[r²SCAN] iron germanide (Fe5Ge) (C2/m), elements: metals: energy of the cheapest swap of two unlike atoms = 0.46 eV
[PBEsol] PrNb2Ir2 (I4/mmm): formation energy = -0.48 eV/atom
[RPBE] Cr2Rh2N (R-3m), (0001) surface: adsorption energy of H by RPBE = -0.27 eV
[r²SCAN] HfZr4N4 (C2/m): volume = 13.3 Å³/atom
[HSE06] SrZrO3 (Cmcm): calculated least direct gap = 5.13 eV
[PBEsol] aluminum titanium nitride (AlTi7N8) (Fm-3m): bulk modulus = 296 GPa
[r²SCAN] Ti4TaMo (C2/m), (001) surface: work function = 3.65 eV
[r²SCAN] Ca2AlVO5 (Ima2): magnetic moment = 0.00 μB/atom
[r²SCAN] titanium molybdenum carbide (Ti3MoC3) (Cmcm), (010)-oriented surface: surface energy = 1.69 J/m2
[G0W0 with spin-orbit coupling] Ca3SnSe4 (R-3m): calculated band gap = 2.42 eV
[r²SCAN] ordered Ta0.125Nb0.875 (I4/mmm), (104)-oriented surface: work function = 3.82 eV
[PBEsol] SrPdIn (Pnma): formation energy = -0.66 eV/atom
[r²SCAN+U+rVV10] cesium nickel oxide (Cs2NiO2) (I4/mmm): largest atomic moment = 1.34 μB, magnetisation = 0.00 T, lead of parallel spins over the best other order = -4 meV per magnetic atom
[r²SCAN+rVV10] manganese platinum selenide (MnPt2Se6) (C2/m): formation energy = -0.51 eV/atom
[r²SCANh] lanthanum lutetium gallium oxide (La24LuGa7O48) (Cm): density = 6.24 g/cm³, energy above competing phases = 12 meV/atom
[r²SCAN+rVV10] strontium tungsten oxide (Sr3WO6) (P2_1/c): bulk modulus = 121 GPa
[DD-r²SCANH] K5P3O10 (C2/c): excess of the least direct gap over the band gap by DD-r2SCANH = 0.05 eV
[r²SCAN, Reuss's bound at 300 K] Zr2ReIn intermetallic (P4/mmm): Reuss bulk modulus at 300 K by r2SCAN = 125.1 GPa
[RPBE] La8Sn5Bi (I-4): adsorption energy of N by RPBE = -2.57 eV
[G0W0 with spin-orbit coupling] sodium cadmium telluride (Na2CdTe2) (Ibam): calculated band gap = 2.60 eV
[r²SCAN+rVV10] PdHfF6 (R-3): formation energy = -3.05 eV/atom
[HSE06] NaSi2N3 (Cmc2_1): calculated band gap = 5.83 eV
[r²SCAN+rVV10] MgTi4N5 (Immm): volume = 9.5 Å³/atom
[r²SCAN] U2ScNi9 intermetallic (R3m), (01-18)-oriented surface: surface energy = 2.04 J/m2